Calculated properties

Formula & Symmetry & Theory & Result & experiment \\
\hline
BeAuScSe$_3$ & P$\bar{3}$m1 & HSE06 & computed minimum direct band gap 1.88 eV & - \\
ZrSnS4 & P2/m & HSE06+D3 & computed minimum direct band gap 1.37 eV; computed energy gap including spin-orbit interaction 0.59 eV; density ρ 4.31 g/cc; E$_{hull}$ (compound itself excluded from the hull) 74 meV per atom & - \\
PbTe & P6$_3$/mmc & HSE06 & computed minimum direct band gap 0.46 eV & PbTe (rocksalt, Fm-3m): smallest direct gap 0.32 eV (300 K, direct) \\
Cs$_2$GaBrF$_4$ & P4/mmm & HSE06 & computed minimum direct band gap 4.14 eV & - \\
ordered In$_{0.5}$Ga$_{0.25}$Al$_{0.25}$P & I$\bar{4}$ & r²SCAN & computed minimum direct band gap 1.93 eV & - \\
AsTeI & R3m & HSE06+D3 & computed minimum direct band gap 1.49 eV; density ρ 6.10 g/cc; E$_{hull}$ (compound itself excluded from the hull) 13 meV per atom & - \\
KHSe & R3m & HSE06 & computed minimum direct band gap 3.79 eV & - \\
Cs4Rb2(O2)3 & Immm & HSE06 & computed minimum direct band gap 3.22 eV & - \\